1. Cu₂O₆Se in C2: r2SCAN+rVV10 (remark: the magnetic order is undecided) maximum on-site magnetic moment 0.08 μB, magnetization 0.04 T, absolute DOS spin polarization at EF 55 %, min(E_non-FM) − EFM 1 meV per magnetic atom
2. Sr2B in P2/m: DFT (r2SCAN) (remark: the magnetic order is undecided) maximum on-site magnetic moment 0.05 μB, magnetization 0.02 T, absolute DOS spin polarization at EF 25 %
3. RuZr₃B₄ in Pmmm: DFT (r2SCAN) (remark: the magnetic order is undecided) maximum on-site magnetic moment 0.12 μB, magnetization 0.01 T, absolute DOS spin polarization at EF 16 %, min(E_non-FM) − EFM 0.0 meV per magnetic atom
4. Ni₃Co₃Mo in P2₁/m: DFT (r2SCAN) (remark: the magnetic order is undecided) maximum on-site magnetic moment 2.03 μB, magnetization 0.80 T, absolute DOS spin polarization at EF 25 %